First-principles data

When intermetallic Lu2Zn17 in P63/mmc, no. 194 is calculated with r2SCAN, the dNN(Zn–Zn) is 2.49 Å and the nearest-neighbour bond length d(Lu–Zn) is 3.01 Å. When RbK2PdF6 in P21/c is calculated with r2SCAN, the ΔHf is -2.44 eV atom⁻¹. We ran r2SCAN on LaRu3B2 (lanthanum ruthenium boride) in P6/mmm, no. 191 and found that its ΔHf is -0.44 eV atom⁻¹. When RbYbCoO3 in Cmcm is calculated with r2SCAN+U, the splitting between the top valence band and the next same-spin band is 0.11 eV. We ran r2SCAN+rVV10 on MnFeSe4 (manganese iron selenide) in P2/m, no. 10 and found that its partial DOS of Mn 3d states at EF per eV and Mn atom is 0.21, its partial DOS of Fe 3d states at EF per eV and Fe atom is 0.58 and its partial DOS of Se 4p states at EF per eV and Se atom is 0.25. When ZnAlF6 in R-3 is calculated with r2SCAN, the unscreened plasma frequency is 0.80 eV, the root mean square (RMS) electron velocity on the Fermi surface is 0.49 ×10⁵ m/s, the bulk resistivity × electron mean free path is 42.6 ×10⁻¹⁶ Ω m², the plasma frequency along the direction where it is lowest is 0.73 eV, the maximum plasma frequency is 0.83 eV and the ρ × λ (best axis) is 40.8 ×10⁻¹⁶ Ω m². When MnI2F2 in Cmmm, no. 65 is calculated with HSE06, the theoretical VBM–CBM gap is 0.00 eV. When intermetallic LaPdPt4 in P-6m2, no. 187 is calculated with r2SCAN, the Fermi-level DOS including spin-orbit effects is 0.65 per eV per atom. We ran r2SCAN+rVV10 shifted to the HSE06 gap on Cs3Ge2Br3Cl4 in Imm2, no. 44 and found that its refractive index along the a axis at 589 nm is 2.69, its refractive index n along [010] at λ = 589 nm is 2.14 and its refractive index along the c axis at 589 nm is 2.11. We ran GW (G₀W₀@r2SCAN) on K2NiF4-type SrLaCoO4 in I4mm, no. 107 and found that its spectral weight of the quasiparticle peak at the VBM is 0.67 and its Z(CBM) is 0.69. When intermetallic IrPd5 in P-6m2, no. 187 is calculated with r2SCAN, the intensity reflection coefficient at 450 nm is 66 %, the intensity reflection coefficient at 550 nm is 66 %, the intensity reflection coefficient at 633 nm is 69 % and the intensity reflection coefficient at 650 nm is 69 %. We ran r2SCAN+rVV10 on PbMgGeCl6 in P-31c, no. 163 and found that its Cl 3p PDOS per atom integrated over occupied states is 5.5 and its band center ε_3p − E_VBM of occupied Cl states is -2.83 eV. When intermetallic LaCu2Ga2 in I4/mmm, no. 139 is calculated with r2SCAN, the unscreened plasma energy of the conduction electrons is 5.41 eV, the unscreened plasma energy (minimum over polarisation directions) is 5.12 eV, the lowest plasmon energy is 13.56 eV, the plasmonic quality factor −ε1/ε2 at 633 nm is 0.69, the solar absorptance of an opaque sample is 38 % and the T_lum (film thickness 10 nm) is 42 %. We ran r2SCAN+U+rVV10 on KBiVCl6 (potassium bismuth vanadium chloride) in P-31c, no. 163 and found that its mh* (ab plane) is 16 m₀ and its mh* along c is 18 m₀. When Sc3Cu4Ge2Si2 in Immm, no. 71 is calculated with r2SCAN, the magnitude of the Ge quadrupole coupling constant is 32.9 MHz, the highest zero-field quadrupole resonance frequency of the Ge nuclei is 5.45 MHz, the silicon electric field gradient (Vzz) is 2.01 ×10²¹ V/m² and the asymmetry parameter η of the Si EFG tensor is 0.39. We ran r2SCAN on intermetallic Th6Mn23 in Fm-3m, no. 225 and found that its logarithmic volume derivative of the magnetic moment is 0.74 and its inverse volume compressibility is 68.2 GPa. When KSc(CO3)2 in R-3, no. 148 is calculated with r2SCAN, the effective mass of conduction electrons within the a–b plane is 1.0 m₀ and the electron effective mass along c is 2.9 m₀. When CdBO2(OH) in P21/c, no. 14 is calculated with r2SCAN, the mean atomic volume is 10.1 Å³ per atom. We ran r2SCAN on Ni4GeSi3 in P21/m, no. 11 (remark: metallic, and in good metals electrons carry most of the heat) and found that its electronic thermal conductivity at 300 K from the Wiedemann–Franz law (PBEsol) is 74 W/m-K, its B/G is 2.04, its longitudinal acoustic velocity is 6.55 km/s, its S-wave velocity VS is 3.57 km/s, its mean acoustic wave velocity is 3.98 km/s, its θD is 514 K and its theoretical minimum κL is 1.4 W/m-K. We ran r2SCAN+U on AgNiRuF6 in P-31c and found that its conduction-band density-of-states effective mass is 10 m₀, its Nc at 300 K is 8.2e+20 per cm³, its energy of the next same-spin conduction band above the lowest conduction band is 0.00 eV, its ΔE from CBM to opposite-spin CBM is 1.38 eV, its hole effective mass is 11 m₀ and its mh* (DOS) is 11 m₀. We ran r2SCAN on CeCr2B6 in Immm and found that its unscreened plasma energy of the conduction electrons is 2.85 eV, its unscreened plasma energy (minimum over polarisation directions) is 2.61 eV, its lowest plasmon energy is 21.75 eV, its solar absorptance of an opaque sample is 42 %, its T_lum (film thickness 10 nm) is 25 % and its width of the hyperbolic frequency range is 0.00 eV. When CaSn2I6 (calcium tin iodide) in R-3m, no. 166 is calculated with r2SCAN+rVV10, the effective mass of conduction electrons within the a–b plane is 0.28 m₀ and the electron effective mass along c is 10 m₀. We ran r2SCAN+rVV10 on KAcSeS in R3m, no. 160 and found that its selenium electric field gradient (Vzz) is 0.89 ×10²¹ V/m², its asymmetry parameter η of the Se EFG tensor is 0.00, its sulfur electric field gradient (Vzz) is -0.032 ×10²¹ V/m², its asymmetry parameter η of the S EFG tensor is 0.00, its magnitude of the S quadrupole coupling constant is 0.053 MHz and its highest zero-field quadrupole resonance frequency of the S nuclei is 0.027 MHz. We ran r2SCAN+rVV10 on Hg3Te2IBr in C2/m and found that its stiffness coefficient c46 is 0.3 GPa. When intermetallic Y4Rh3Ga in Pmm2, no. 25 is calculated with r2SCAN, the ΔHf is -0.80 eV atom⁻¹. When intermetallic Zr2TiIn2 in C2/m, no. 12 is calculated with r2SCAN, the unscreened plasma frequency is 2.41 eV, the root mean square (RMS) electron velocity on the Fermi surface is 3.26 ×10⁵ m/s, the bulk resistivity × electron mean free path is 29.2 ×10⁻¹⁶ Ω m², the plasma frequency along the direction where it is lowest is 1.94 eV, the maximum plasma frequency is 2.93 eV and the ρ × λ (best axis) is 20.4 ×10⁻¹⁶ Ω m². We ran r2SCAN on Ca3GaAlGe2 (calcium gallium aluminum germanide) in Imm2, no. 44 (remark: metallic, and in good metals electrons carry most of the heat) and found that its B/G is 1.33, its longitudinal acoustic velocity is 5.43 km/s, its S-wave velocity VS is 3.32 km/s, its mean acoustic wave velocity is 3.67 km/s, its θD is 377 K and its theoretical minimum κL is 0.80 W/m-K. We ran r2SCAN on intermetallic AgAuZn6 in P-6m2, no. 187 and found that its mean atomic volume is 14.8 Å³ per atom. We ran r2SCAN+U on tetragonal magnesium manganese(III) oxide and found that its effective mass of conduction electrons within the a–b plane is 0.91 m₀ and its electron effective mass along c is 5.1 m₀. When Rb2CrO3 (rubidium chromium oxide) in C2/c, no. 15 is calculated with r2SCAN+U, the mean Cr spin magnetic moment including the spin polarization it induces is 2 Bohr magnetons. We ran r2SCAN on intermetallic Mg6AuGa5 in Cmmm, no. 65 and found that its stiffness coefficient c11 is 93.3 GPa, its stiffness coefficient c12 is 24.8 GPa, its stiffness coefficient c13 is 60.6 GPa, its stiffness coefficient c22 is 92.6 GPa, its stiffness coefficient c23 is 59.5 GPa and its stiffness coefficient c33 is 53.2 GPa. We ran r2SCAN on Sc3Se2S in Immm, no. 71 and found that its T_lum (film thickness 10 nm) is 66 %, its width of the hyperbolic frequency range is 0.19 eV and its average interband dielectric loss factor ε″ over the 800–2500 nm band is 17.